Computed values

Compound; Functional; Remark; Minimum Ti–Se distance for defect charge +1 [Å]; Bader charge of the Ti atom in charge state +1 [e]; Minimum Ti–Se distance for defect charge 0 [Å]; Bader charge of the Ti atom in charge state 0 [e]; Total magnetic moment (spin only) in charge state -1 [Bohr magnetons]; Minimum Ti–Se distance for defect charge -1 [Å]
Ti_W–V_Se complex in free-standing monolayer 2H-WSe2; HSE06 hybrid DFT; such sites, shapes and spins missed their lab check; 2.46; 1.58; 2.48; 1.56; 1; 2.49